Calculated properties

According to r2SCAN on HSE06 geometries, Ni_Y in cubic Y₂O₃ (Ia-3, no. 206) (charge -1, spin 1, on the Y site with 6 O at a mean 2.28 Å, about S6 symmetry) has a total spin population on the Ni atoms of 1.71 electrons, a total spin population on the O atoms of 0.28 electrons and a total spin population on the Y atoms of 0.01 electrons.